Computed values

Task: estimate the r2SCAN meta-GGA result for W2Ta5CsSi14N28 (Pm).
Answer: theoretical density 5.36 g/cc, decomposition energy ΔEd (compound minus competing phases) 40 meV atom⁻¹ and crystal binding energy relative to isolated atoms 6.31 eV per atom

Q: What does r2SCAN+rVV10 give for KBa2La2B3O9Te (C222_1)?
A: The theoretical density is 4.98 g/cc, the decomposition energy ΔEd (compound minus competing phases) is 61 meV atom⁻¹ and the crystal binding energy relative to isolated atoms is 6.36 eV per atom.

Q: What does r2SCAN+rVV10 give for MgSn2(BO3)2(CO3)2 (R-3)?
A: The theoretical density is 4.25 g/cc and the crystal binding energy relative to isolated atoms is 5.81 eV per atom.

Q: What does r2SCAN meta-GGA give for Rh2TlAs2 (Amm2)?
A: The theoretical density is 8.19 g/cc, the decomposition energy ΔEd (compound minus competing phases) is 41 meV atom⁻¹, the crystal binding energy relative to isolated atoms is 4.14 eV per atom and the density of states at the Fermi level is 0.27 per eV per atom.

Experiment gives LuInO3 (P63cm) a density of 8.3 g/cm³.
Q: What does r2SCAN meta-GGA give for LuInO3 (P63cm)?
A: The theoretical density is 8.25 g/cc, the decomposition energy ΔEd (compound minus competing phases) is 28 meV atom⁻¹ and the crystal binding energy relative to isolated atoms is 5.84 eV per atom.

Task: estimate the r2SCAN+rVV10 result for Cu7NaK6Te7 (P6_3/m).
Answer: theoretical density 4.61 g/cc, decomposition energy ΔEd (compound minus competing phases) 25 meV atom⁻¹ and crystal binding energy relative to isolated atoms 3.19 eV per atom

Q: What does r2SCAN meta-GGA give for V3Pb3SrTlO12 (P-1)?
A: The theoretical density is 6.15 g/cc, the decomposition energy ΔEd (compound minus competing phases) is 15 meV atom⁻¹ and the crystal binding energy relative to isolated atoms is 5.27 eV per atom.

Task: estimate the r2SCAN+rVV10 result for Li7Cs2Sb3 (R3m).
Answer: theoretical density 3.47 g/cc, decomposition energy ΔEd (compound minus competing phases) 56 meV atom⁻¹ and crystal binding energy relative to isolated atoms 2.43 eV per atom